Computed values

a learned potential predicts that Ge₃₆S₆₄ glass (at.%) has a density (d) of 2.769 g/cm³, a total atomic number density of 35.73 atoms/nm³ and a mean coordination number of 2.69. r2SCAN+D3 gives amorphous Ge21Se79 (remark: a learned potential made the glass) a formation energy of -0.0979 eV/atom. r2SCAN with HSE06's shift gives Ge₉As₁₅Te₅₆S₂₀ glass (at.%) (remark: a learned potential made the glass) a RI at 1550 nm of 3.868. r2SCAN with HSE06's shift gives Ge₂₈Te₃₅Se₃₇ glass (at.%) (remark: a learned potential made the glass; this method failed a lab check: Tauc gap, between like materials) a computed Tauc band gap of 0.954 eV. r²SCAN gives (GeO₂)₀.₅₄₆(TiO₂)₀.₂₂₇(SiO₂)₀.₁₉₆(Nb₂O₅)₀.₀₃₁ glass (remark: a learned potential made the glass) a static dielectric constant ε0 of 7.17. r2SCAN+rVV10 gives amorphous Ge17S67Te16 (remark: a learned potential made the glass) a mass per unit volume of 3.134 g/cm³, a Young's modulus E of 12.9 GPa, a mean coordination number of 2.36, an average bond length of 2.273 Å and a formation energy of -0.0868 eV/atom. a learned potential predicts that Si₁₁Sb₂₁Te₂₉.₂S₃₈.₈ glass (at.%) has a density (d) of 4.111 g/cm³, a total atomic number density of 31.58 atoms/nm³ and a mean coordination number of 2.629. r2SCAN+rVV10 gives SiO₂–Y₂O₃–Al₂O₃ glass (90.1 mol% SiO₂, 6.6 mol% Y₂O₃, 3.3 mol% Al₂O₃) (remark: a learned potential made the glass) a mass per unit volume of 2.614 g/cm³, a Young's modulus E of 69.9 GPa, a mean cation coordination number of 4.23, an average bond length of 1.745 Å and a formation energy of -3.07 eV/atom. r2SCAN with HSE06's shift gives HfO₂–TiO₂–SiO₂ glass (56 mol% HfO₂, 23 mol% TiO₂, 21 mol% SiO₂) (remark: a learned potential made the glass) a computed Tauc band gap of 4.28 eV and a RI at 633 nm of 2.028. r2SCAN with HSE06's shift gives Al₀.₆₄Zr₀.₂₄Si₀.₁₂O₀.₈₆N₀.₅₅ glass (remark: a learned potential made the glass) a computed Tauc band gap of 3.92 eV and a RI at 633 nm of 2.024. r2SCAN+rVV10 gives amorphous Si57Al43 oxide (remark: a learned potential made the glass) a mass per unit volume of 2.494 g/cm³, a Young's modulus E of 84.6 GPa, a mean cation coordination number of 4.11, an average bond length of 1.693 Å and a formation energy of -3.02 eV/atom. HSE06 predicts that amorphous Al50Si50 oxide (remark: a learned potential made the glass) has a computed band gap Eg including band-tail states of 5.66 eV.